Computed values

Compound	Space group	Method	Remark	Bulk modulus divided by modulus of rigidity	Longitudinal sound velocity [km s⁻¹]	Transverse speed of sound [km s⁻¹]	Average acoustic velocity [km s⁻¹]	T_Debye [K]	Minimum lattice thermal conductivity κ_min [W/(m K)]
tetragonal YCu4 intermetallic	#139	r²SCAN	metallic, and in good metals electrons carry most of the heat	7.18	4.17	1.43	1.62	195	0.64
rhombohedral GeNb2O6	#146	r²SCAN	-	1.40	5.14	3.11	3.44	428	1.1
tetragonal ordered Sr0.8Ca0.2FeO3	#83	r2SCAN+U	metallic, and in good metals electrons carry most of the heat	1.66	7.49	4.33	4.81	638	1.8
tetragonal Ca2Ni3ZnAs4 (calcium nickel zinc arsenide)	#115	r²SCAN	metallic, and in good metals electrons carry most of the heat	2.57	4.93	2.49	2.80	325	0.84
poitevinite (CuSO4·H2O)	-	r²SCAN	-	1.81	4.94	2.78	3.10	430	1.3
orthorhombic V6Mo5Ir intermetallic	#71	r²SCAN	metallic, and in good metals electrons carry most of the heat	2.39	6.38	3.31	3.70	456	1.2
hexagonal SrPd6Si4 (strontium palladium silicide)	#187	r²SCAN	metallic, and in good metals electrons carry most of the heat	3.23	5.19	2.43	2.74	325	0.89
tetragonal MnIrPdAl intermetallic	#119	r²SCAN	metallic, and in good metals electrons carry most of the heat	2.41	5.20	2.69	3.01	371	1.0